{"compound": "In2GaAlS6", "space_group": "R3, No. 146", "system": "R3 order with 62% unlike pairs", "method": "GGA-PBEsol", "relative energy taking the R3 atomic ordering with 25% unlike-species pairs as zero [meV/atom]": 15.79}
{"compound": "ScInGa2O6", "space_group": "R3", "system": "R3 order with 75% unlike pairs", "method": "PET-OMat-S+D3(BJ) (machine-learned potential)", "relative energy taking the R3 atomic ordering with 25% unlike-species pairs as zero [meV/atom]": 15.40}
{"compound": "Mg2GeSiO6", "space_group": "R3, No. 146", "system": "R3 order with 75% unlike pairs", "method": "GGA-PBE", "relative energy taking the R3 atomic ordering with 25% unlike-species pairs as zero [meV/atom]": 72.91}
{"compound": "InGaAl2O6", "space_group": "R3, No. 146", "system": "R3 order with 75% unlike pairs", "method": "MS2", "remark": "doubtful: it includes the strain energy of another functional's geometry", "relative energy taking the R3 atomic ordering with 25% unlike-species pairs as zero [meV/atom]": 16.87}